Simulation summary

[rev-vdW-DF2] splitting of chemisorbed SiHBr into adsorbed SiBr and a hydrogen adatom on Si-terminated MoSi2(112) with the tetragonal structure (remark: the barrier may be too low, as DFT didn't follow the whole path): Si-H bond length in the transition state (breaking bond) = 1.99 Å, magnitude of the TS imaginary frequency with the slab atoms held fixed = 440 cm^-1, net atomic Bader charges summed over the adsorbate in the transition state = -0.33 e, ZPE(TS) − ZPE(reactant state) = -0.06 eV
[rev-vdW-DF2] the reaction SiHF* → SiF* + H* on Si-terminated tetragonal WSi2(112) (remark: the barrier may be too low, as DFT didn't follow the whole path): Si-H bond length in the transition state (breaking bond) = 1.99 Å, magnitude of the TS imaginary frequency with the slab atoms held fixed = 368 cm^-1, net atomic Bader charges summed over the adsorbate in the transition state = -0.32 e, ZPE(TS) − ZPE(reactant state) = -0.05 eV
[rev-vdW-DF2] surface reaction SiH3Cl_ads → SiH2Cl_ads + H_ads on CoSi2(110), Co/Si termination (remark: it probably has a faster way to split; the saddle is mainly another motion than the bond's breaking): Si-H bond length in the transition state (breaking bond) = 1.51 Å, magnitude of the TS imaginary frequency with the slab atoms held fixed = 18 cm^-1, net atomic Bader charges summed over the adsorbate in the transition state = 0.00 e, ZPE(TS) − ZPE(reactant state) = -0.01 eV
[rev-vdW-DF2] surface reaction SiHF3_ads → SiF3_ads + H_ads on CoSi(100), Co/Si termination: Si-H bond length in the transition state (breaking bond) = 2.23 Å, magnitude of the TS imaginary frequency with the slab atoms held fixed = 321 cm^-1, net atomic Bader charges summed over the adsorbate in the transition state = -0.25 e, ZPE(TS) − ZPE(reactant state) = -0.06 eV
[rev-vdW-DF2] SiH2F2(ads) → SiHF2(ads) + H(ads) on Si-terminated RhSi(011) (MnP type, axes b < a < c) (remark: the barrier may be too low, as DFT didn't follow the whole path): Si-H bond length in the transition state (breaking bond) = 2.06 Å, magnitude of the TS imaginary frequency with the slab atoms held fixed = 96 cm^-1, net atomic Bader charges summed over the adsorbate in the transition state = 0.03 e, ZPE(TS) − ZPE(reactant state) = -0.04 eV
[rev-vdW-DF2] surface reaction SiH3F_ads → SiH2F_ads + H_ads on single-crystal Mo(110) (remark: it probably has a faster way to split): Si-H bond length in the transition state (breaking bond) = 1.87 Å, magnitude of the TS imaginary frequency with the slab atoms held fixed = 204 cm^-1, net atomic Bader charges summed over the adsorbate in the transition state = -0.73 e, ZPE(TS) − ZPE(reactant state) = -0.03 eV
[rev-vdW-DF2] the reaction SiH2N(C(CH3)(NCH3))(CH3)* → SiHN(C(CH3)(NCH3))(CH3)* + H* on Ru(10-15): Si-H bond length in the transition state (breaking bond) = 2.04 Å, magnitude of the TS imaginary frequency with the slab atoms held fixed = 404 cm^-1, net atomic Bader charges summed over the adsorbate in the transition state = 0.04 e, ZPE(TS) − ZPE(reactant state) = -0.06 eV
[rev-vdW-DF2] the reaction SiHI2* → SiI2* + H* on Si-terminated NiSi2(111) (remark: a reactant or product has no intact minimum): Si-H bond length in the transition state (breaking bond) = 1.99 Å, magnitude of the TS imaginary frequency with the slab atoms held fixed = 321 cm^-1, net atomic Bader charges summed over the adsorbate in the transition state = -0.52 e, ZPE(TS) − ZPE(reactant state) = -0.10 eV
[rev-vdW-DF2] dissociation of adsorbed SiH into adsorbed H and Si on Ir(211): Si-H bond length in the transition state (breaking bond) = 1.59 Å, magnitude of the TS imaginary frequency with the slab atoms held fixed = 562 cm^-1, net atomic Bader charges summed over the adsorbate in the transition state = 0.80 e, ZPE(TS) − ZPE(reactant state) = -0.06 eV
[rev-vdW-DF2] SiH3F(a) → SiH2F(a) + H(a) step on the C49-TiSi2(021) slab terminated by Si (bulk cell with a < c < b): Si-H bond length in the transition state (breaking bond) = 2.06 Å, magnitude of the TS imaginary frequency with the slab atoms held fixed = 132 cm^-1, net atomic Bader charges summed over the adsorbate in the transition state = -0.68 e, ZPE(TS) − ZPE(reactant state) = -0.08 eV
[rev-vdW-DF2] the reaction SiHN(CH3)2* → SiN(CH3)2* + H* on Si-terminated IrSi(011) (axes b < a < c) (remark: the saddle has no imaginary mode on a rigid slab): Si-H bond length in the transition state (breaking bond) = 1.71 Å, net atomic Bader charges summed over the adsorbate in the transition state = 0.79 e, ZPE(TS) − ZPE(reactant state) = -0.06 eV